* CsAu3Se2 (space group P-3m1, trigonal): r2SCAN50 calculated electronic band gap 5.36 eV